amorphous SiO2 surface bearing 4.1 OH groups per nm², reaction [C6H4N3]* + HfCp(NMe2)3 → NMe2* + [C6H4N3]Hf(C5H5)(NMe2)2 (HfCp(NMe2)3 = (cyclopentadienyl)tris(dimethylamido)hafnium) at a full inhibitor layer of benzotriazole (bound by benzotriazole + OH* → C6H4N3* + H2O; 2.1 per nm²), less one molecule per cell,, 1.45 nm² supercell by ωB97M-V//r²SCAN+rVV10 (remark: not checked against measurements; an unconfirmed saddle; one patch of a glass that a learned potential made; the reference layer relaxed to a lower form; the slab has a lower form) -> TS energy relative to separated reactants -0.62 eV, Ea from the adsorbed state 0.48 eV